Computed values

r2SCAN+rVV10 gives cubic Ac₃SnN (#221) a plasma frequency of 4.42 eV, a Fermi-surface rms average of vF of 6.22 ×10⁵ m/s and a resistivity–mean free path product (ρλ) of 15.6 ×10⁻¹⁶ Ω m².
r²SCAN gives LaAmO4 (R-3m) a plasma frequency of 1.53 eV, a Fermi-surface rms average of vF of 1.84 ×10⁵ m/s, a resistivity–mean free path product (ρλ) of 45.3 ×10⁻¹⁶ Ω m², a minimum plasma frequency of 0.32 eV, a plasma frequency along the direction where it is highest of 1.86 eV and a resistivity scaling figure of merit ρλ for the best axis of 30.7 ×10⁻¹⁶ Ω m².
r²SCAN gives monoclinic FeIr₂ (#12) a plasma frequency of 3.60 eV, a Fermi-surface rms average of vF of 2.92 ×10⁵ m/s, a resistivity–mean free path product (ρλ) of 12.1 ×10⁻¹⁶ Ω m², a minimum plasma frequency of 3.15 eV, a plasma frequency along the direction where it is highest of 3.91 eV and a resistivity scaling figure of merit ρλ for the best axis of 10.3 ×10⁻¹⁶ Ω m².
r2SCAN+U gives Ca2NiAtO6 (P21/c) a plasma frequency of 0.32 eV, a Fermi-surface rms average of vF of 1.09 ×10⁵ m/s, a resistivity–mean free path product (ρλ) of 584 ×10⁻¹⁶ Ω m², a minimum plasma frequency of 0.27 eV, a plasma frequency along the direction where it is highest of 0.38 eV and a resistivity scaling figure of merit ρλ for the best axis of 441 ×10⁻¹⁶ Ω m².
r²SCAN gives Ti4WC4N (R-3m) a plasma frequency of 4.77 eV, a Fermi-surface rms average of vF of 5.12 ×10⁵ m/s, a resistivity–mean free path product (ρλ) of 12.0 ×10⁻¹⁶ Ω m², a minimum plasma frequency of 4.64 eV, a plasma frequency along the direction where it is highest of 4.84 eV and a resistivity scaling figure of merit ρλ for the best axis of 11.5 ×10⁻¹⁶ Ω m².
r²SCAN predicts that tetragonal Ti₃Fe₂Ru (#123) has a plasma frequency of 3.26 eV, a Fermi-surface rms average of vF of 3.88 ×10⁵ m/s, a resistivity–mean free path product (ρλ) of 20.3 ×10⁻¹⁶ Ω m², a minimum plasma frequency of 1.81 eV, a plasma frequency along the direction where it is highest of 3.78 eV and a resistivity scaling figure of merit ρλ for the best axis of 15.2 ×10⁻¹⁶ Ω m².
r²SCAN gives orthorhombic Co₂B (dicobalt boride) (#62) a plasma frequency of 3.93 eV, a Fermi-surface rms average of vF of 2.46 ×10⁵ m/s, a resistivity–mean free path product (ρλ) of 9.81 ×10⁻¹⁶ Ω m², a minimum plasma frequency of 3.33 eV, a plasma frequency along the direction where it is highest of 4.36 eV and a resistivity scaling figure of merit ρλ for the best axis of 7.98 ×10⁻¹⁶ Ω m².
r²SCAN predicts that Ba2CuAu3As4 (P-4m2) has a plasma frequency of 3.90 eV, a Fermi-surface rms average of vF of 5.57 ×10⁵ m/s, a resistivity–mean free path product (ρλ) of 19.9 ×10⁻¹⁶ Ω m², a minimum plasma frequency of 1.98 eV, a plasma frequency along the direction where it is highest of 4.57 eV and a resistivity scaling figure of merit ρλ for the best axis of 14.9 ×10⁻¹⁶ Ω m².